Computed values

| crystal | space group | theory | elastic shear modulus [GPa] | modulus of elasticity [GPa] |
|---|---|---|---|---|
| orthorhombic B4ReTc | Pmm2, no. 25 | r2SCAN meta-GGA | 251 | 599 |
| ScAl3O6 | Pbcn | r2SCAN meta-GGA | 63 | 168 |
| CdZn4O5 | I-4 | r2SCAN meta-GGA | 34 | 95 |
| trigonal Cl12MnV5 | P-3m1, no. 164 | r2SCAN+U+rVV10 | 14 | 36 |